Q: What does r2SCAN+rVV10 give for one H2 molecule on free-standing graphene with a divacancy whose 4 rim atoms each carry one H (at the transition state for passing through)?
A: The intramolecular H-H bond length is 0.739 Å, the average in-plane outward relaxation of the nearest C atoms away from the guest is 0.06 Å, the average in-plane outward relaxation of the nearest H atoms away from the guest is 0.19 Å, the largest atomic shift in the 2D host lattice is 0.53 Å, the membrane deformation energy is 1.04 eV and the total spin moment M$_s$ is 0.00 μ_B.